| Formula | Space group | System | Theory | Remark | Result |
|---|---|---|---|---|---|
| Ta₂Se | P4/nmm | - | LDA | - | density of states within about 0.4 eV of the Fermi level 0.589 states/eV per atom |
| Ca₂Pt₄Zn₃Sn | P4̄m2 | - | r²SCAN+SOC | - | density of states within about 0.4 eV of the Fermi level 0.343 states/eV per atom |
| TaNbC2 | R3m | P substituting for C (site 3 of 8), 4.17% P | HISS | - | density of states within about 0.4 eV of the Fermi level 0.257 states/eV per atom |
| ScZrCo2 | Fm-3m | - | HSE06 | doubtful | density of states within about 0.4 eV of the Fermi level 0.370 states/eV per atom; largest spin moment on one atom 1.576 μB |
| ordered PtSe₀.₅STe₀.₅ | P1 | - | r²SCAN+D3(BJ) | - | density of states within about 0.4 eV of the Fermi level 0.219 states/eV per atom; energy of mixing from Pt2Se3Te and Pt2S3Te in the Cm structure 8.310 meV/atom |
| TaV₂N₃ | R32 | - | HSE06 | - | density of states within about 0.4 eV of the Fermi level 0.053 states/eV per atom; shear modulus (Hill average) 272.1 GPa; Young's modulus (Hill average) 655.7 GPa; highest zone-centre vibration of the computed cell 698.9 cm⁻¹; energy of mixing from TaN and VN in the P-6m2 structure 23.74 meV/atom; Poisson's ratio (Hill average) 0.205 |
| Ca₃YAu₄ | Im3̄m | neutral Au antisite on the Ca site, supercell of 32 atoms | PBEsol | - | density of states within about 0.4 eV of the Fermi level 0.603 states/eV per atom |
| Mg3Ir2ZnSi2 | P3m1 | Mn substituting for Mg (next to 4 Ir, 4 Mg and 3 Si), 1 in 12 | mBEEF | - | density of states within about 0.4 eV of the Fermi level 0.263 states/eV per atom; spin polarisation near the Fermi level 6.72 %; net spin moment of the cell 4.396 μB; largest spin moment on one atom 4.135 μB |
| ZrTi2Si2 | P4/mbm | - | r2SCAN | - | density of states within about 0.4 eV of the Fermi level 0.691 states/eV per atom; energy of mixing from Ti3Si2 and Zr3Si2 in the P4/mbm structure 64.40 meV/atom |
| Co₂AlSi₂ | P3̄m1 | Be substitutional on Si, 16.7% Be-doped | vdW-DF3-opt2 | - | density of states within about 0.4 eV of the Fermi level 0.529 states/eV per atom |
| ScNb₂O₆ | P2₁/c | - | PBEsol | - | density of states within about 0.4 eV of the Fermi level 0.383 states/eV per atom; shear modulus (Hill average) 89.95 GPa; Young's modulus (Hill average) 235.5 GPa; Poisson's ratio (Hill average) 0.309; longitudinal speed of sound in a polycrystal 7.950 km/s; transverse speed of sound in a polycrystal 4.181 km/s |
| Ca₂Pd₃Sb | P6₃/mmc | Sn substitutional on Sb, sublattice concentration 1/6 | AM05 | - | density of states within about 0.4 eV of the Fermi level 0.487 states/eV per atom |